According to PBEsol+DMFT, AlCo2Ru (Fm-3m, #225) has a largest lasting moment of a d shell in the paramagnet of 1.000 μB, a largest instantaneous moment of a d shell of 1.612 μB and a mass enhancement of the quasiparticles of 2.859.
According to DFT (PBEsol), neutral antisite Al on the Cu sublattice (next to 4 Al, 1 Cu and 3 Ni) in Al2Cu3Ni3 (R3m, #160) (32-atom cell) has a density of states within about 0.4 eV of the Fermi level of 0.499 states/eV per atom.
According to DFT (PBEsol), a neutral Ba monovacancy in NbLaBa2O6 (P21/c, #14) (40-atom cell) (remark: doubtful) has a net spin moment of the cell of 2 μB.
According to r2SCAN meta-GGA, Mn8Be6Si6O24SeS (P23, #195) (remark: not the ground state) has an energy of formation of -2.60 eV per atom.
At the SevenNet-0 (machine-learned potential) level, HfNi3Ge2 (P63/mmc) shows a bulk modulus of 158 GPa.
At the SCAN level, the (11-20) surface of MgPbSSe (P-6m2) (4.0 Å film) shows an electron affinity of 3.28 eV.
According to DFT-LDA, a two-dimensional crystal of GaInSe3 (Cmc21, #36) (1 layer) has a mean electron mass of 0.21 electron masses.
At the DFT (PBEsol) level, AuK2Cs3As2 (R-3m, #166) shows a shear modulus (Hill average) of 9.40 GPa, a Young's modulus (Hill average) of 24.13 GPa, an elastic constant C11 of 33.71 GPa, an elastic constant C12 of 13.23 GPa and an elastic constant C13 of 6.73 GPa.
At the MACE-MPA-0 (machine-learned potential) level, Au8Pt (I4/mmm, #139) (remark: without LO-TO splitting) shows a top optical phonon of 122 cm⁻¹.
At the mBEEF level, Sr3AsSb (Pmmn, #59) shows a hole mass (harmonic mean over directions) of 0.972 m_e.
At the r²SCAN+rVV10 level, ordered AlSiTe0.5Se0.5 (P2/m, #10) shows a hole mass (harmonic mean over directions) of 0.391 m_e, a shear modulus (Hill average) of 21.00 GPa, a Young's modulus (Hill average) of 52.60 GPa, an energy of mixing from AlSiTe and AlSiSe in the R-3m structure of 1.931 meV/atom and a Poisson's ratio (Hill average) of 0.253.
According to MN12-SX, Sc3Y5As8 (R-3m, #166) has a computed gap between filled and empty levels of 0.199 eV.